DFT results

the tetragonal Sn(110)/hexagonal LiPd(0001) interface, lattice match 3 was studied in r2SCAN+rVV10, where its work of separation equals 2.19 J/m², its shortest distance across equals 2.57 Å and its contact potential equals -0.647 eV.

Within r2SCAN+rVV10, the cubic BAs(110)/orthorhombic GeS(100) interface is found to have a work of separation of 0.576 J/m², a shortest distance across of 1.93 Å and an interface dipole of 0.162 eV.

Within r2SCAN+rVV10, P4/nmm SnO(001) on Cmme Pb2OClF(010) is found to have a work of separation of 0.208 J/m², a shortest distance across of 3.12 Å and an interface dipole of -0.0600 eV.

Within r2SCAN+rVV10, the rhombohedral LaAlO<sub>3</sub>(11-20)/tetragonal AlInAs<sub>2</sub>(100) [zincblende (110)] interface is found to have a work of separation of 1.20 J/m², a shortest distance across of 1.79 Å and an interface dipole of -1.09 eV.

the tetragonal BaS<sub>3</sub>(100)/cubic InP(111)B interface was studied in r2SCAN+rVV10, where its work of separation equals 1.40 J/m², its shortest distance across equals 2.13 Å and its interface dipole equals -0.715 eV.

Within r2SCAN+rVV10, R32 Ni3Se2(10-11) on Fm-3m TiN(100) is found to have a work of separation of 1.31 J/m², a shortest distance across of 1.96 Å and a contact potential of 1.82 eV.

Within r2SCAN+rVV10, the α-Pt<sub>2</sub>Si(101)/tetragonal Sr<sub>2</sub>ZnN<sub>2</sub>(110) interface (remark: this method failed a lab check: work of separation) is found to have a work of separation of 1.86 J/m².

the tetragonal WSi<sub>2</sub>(110)/antifluorite Rh<sub>2</sub>P(111) interface was studied in r2SCAN+rVV10, where its work of separation equals 3.82 J/m², its shortest distance across equals 2.38 Å and its contact potential equals -0.381 eV.

the fcc Au(100)/trigonal Pr<sub>2</sub>O<sub>2</sub>Se(0001) interface was studied in r2SCAN+rVV10 (remark: this method failed a lab check: work of separation), where its work of separation equals 0.959 J/m².

Within r2SCAN+rVV10, Pnma LaGaO3(100) on F-43m ZnSe(110) is found to have a work of separation of 1.28 J/m², a shortest distance across of 1.99 Å and an interface dipole of -1.55 eV.

Within r2SCAN+rVV10, Fm-3m SrO(100) on R-3 ZnTiO3(10-14), fit 2 is found to have a work of separation of 0.792 J/m², a shortest distance across of 1.83 Å and an interface dipole of -1.66 eV.

Within r2SCAN+rVV10, the tetragonal Mo<sub>5</sub>Si<sub>3</sub>(100)/cubic CaSe(100) interface (remark: this method failed a lab check: work of separation) is found to have a work of separation of 1.53 J/m².

the orthorhombic InGaN<sub>2</sub>(100) [wurtzite (11-20)]/monoclinic ZrSe<sub>3</sub>(001) interface was studied in r2SCAN+rVV10, where its work of separation equals 0.455 J/m², its shortest distance across equals 2.95 Å and its interface dipole equals 0.265 eV.

Within r2SCAN+rVV10, P-3m1 HfTe2(0001) on Fm-3m Rh2P(111) is found to have a work of separation of 1.27 J/m², a shortest distance across of 2.63 Å and a contact potential of 0.106 eV.

Fddd RuAl2(001) on P21/c BaO2H2(10-1), fit 2 was studied in r2SCAN+rVV10, where its work of separation equals 0.883 J/m², its shortest distance across equals 1.91 Å and its interface dipole equals 2.75 eV.

the cubic AlAs(110)/rhombohedral Sb<sub>2</sub>Te<sub>2</sub>Se(0001) interface was studied in r2SCAN+rVV10, where its work of separation equals 0.223 J/m², its shortest distance across equals 2.96 Å and its interface dipole equals 0.360 eV.